With r2SCAN+rVV10, we obtain for the band of the O-H stretch of weakly hydrogen-bonded OH bonded to Si (mixed with the O-H stretch of weakly hydrogen-bonded OH bonded to Hf and Si; one mode per cell) at the reacting site after the step O-HfBr3* + H → O-HfBr2* + HBr (earlier: HfBr4 binds at O-H and loses Br as HBr) on α-cristobalite SiO2(101) with a single-silanol density of 4.9 nm⁻² (1.6 nm² cell) (remark: the product may have lower forms) a mean length of the stretching bonds of 0.973 Å, a Cartesian force constant between the bond's two atoms (along the bond) of 43.8 eV/Å², a share of the named motion in the band of 54 % and a hydrogen-bond length from H to Br of 2.42 Å.